Within PBE+D3(BJ), AlGaPAs in Pmc21 is found to have an electron effective mass m* of 0.23 m₀.
Within LDA, Cd2GaTaP4 in Pmm2 (with the lattice vectors of Cd2GaTaAs4) (remark: doubtful: the gap is so narrow that the bands may be crossed or inverted) is found to have a computed E_g (direct) of 0.301 eV.
ordered GaAs0.5Sb0.5 in Pmc21 (-2% uniaxial strain parallel to [100]) was studied in PBE, where its E_strain equals 3.105 meV/atom and its applied uniaxial stress (σ > 0 for tension) equals -1.820 GPa.
Y2Sc2GaN5 in C2/m (with the lattice vectors of Y2Sc2InN5) was studied in PBEsol, where its direction-averaged hole mass m_h (harmonic mean) equals 0.446 m₀.
YAu2Cd in Fm-3m was studied in r²SCAN, where its volume equals 20.8 Å³/atom.
Within PBE, HfZrGe2O8 in I-4 is found to have a volume of 10.7 Å³/atom.
Within PBE+D3(BJ), InAlNSb in Pm (biaxial ε_∥ = -0.8%, (001) plane) is found to have a lattice parameter along the a axis of 5.649 Å, a cell parameter along the b axis of 3.182 Å, a cell parameter along the c axis of 8.886 Å, a ρ of 5.774 g/cc, a nearest-neighbor distance averaged over all atoms of 2.193 Å and a shortest N–neighbor distance in the first coordination shell of 1.866 Å.
CaCrTaO5 in C2/c was studied in PBE+U, where its formation energy per atom equals -2.98 eV atom⁻¹.
Within PBEsol, ZnGaAlO4 in Imma (biaxial ε_∥ = +4.5%, (100) plane) is found to have an E_strain of 45.14 meV/atom and an average in-plane stress (tensile positive) of 15.61 GPa.
Within PBE, scandium tantalate in Cmmm is found to have a bulk elastic modulus of 187 GPa.
Within EAM (force field), TiMoCo4 in F-43m is found to have a lowest Γ-point phonon frequency excluding acoustic modes (imaginary reported as negative) of 52.78 cm^-1.
Within r²SCAN, Au2Pd2SnSb in Pmm2 is found to have a computed band gap of 0.00 eV.